First-principles data

r2SCAN+rVV10 predicts that the reaction Si-H + H2O → Si-OH + H2 of one molecule with one Si-H bond in hydrogenated amorphous silicon carbonitride (SiCN:H) with 21% H (modelled as Si46N32C26H28) (at one 1.49 Å bond picked as typical, with the attacked Si bonded to 1 H, 1 N and 2 C, and the leaving H to 1 Si) (remark: not checked against measurements; the glass is a bond-switching model; other bonds change too; this glass's gap and easiest reactions may be those of defects) has an energy of the molecule beside the bond before it reacts (relative to the free gas and the empty glass) of -0.38 eV.
rev-vdW-DF2 on r2SCAN+rVV10 geometries predicts that the reaction Si-O + HCl → Si-Cl + H-O of one molecule with one Si-O bond in Si22C22O33H66 supercell representing low-k OSG (SiCOH) with one terminal methyl per Si (representative scissile bond of 1.63 Å, attacked Si center bearing 3 O and 1 C, departing O 2-fold coordinated by Si with a bond angle of 133°) (remark: not checked against measurements; the glass is a bond-switching model) has an energy of the molecule beside the bond before it reacts (relative to the free gas and the empty glass) of -0.01 eV.
rev-vdW-DF2 on r2SCAN+rVV10 geometries gives the reaction Si-H + HF → Si-F + H2 of one molecule with one Si-H bond in hydrogenated amorphous SiCN with 39 atomic percent hydrogen (simulated as Si36N22C28H54) (attack at Si with 1 H, 1 N and 2 C nearest neighbors, breaking a typical 1.5 Å bond to H, itself attached to 1 Si) (remark: not checked against measurements; the glass is a bond-switching model) an energy of the molecule beside the bond before it reacts (relative to the free gas and the empty glass) of -0.32 eV.
r2SCAN on r2SCAN+rVV10 geometries predicts that the reaction Na-O + H2O → Na-OH + H-O of one molecule with one Na-O bond in amorphous Na2Si2O5 (at one 2.23 Å bond picked as typical, with the attacked Na bonded to 5 O, and the leaving O to 1 Si and 3 Na at angles of 97°, 97° and 134° to the bond) (remark: not checked against measurements; a learned potential made the glass; other bonds change too; the search is unsure in glasses with a metal) has an energy of the molecule beside the bond before it reacts (relative to the free gas and the empty glass) of -0.89 eV.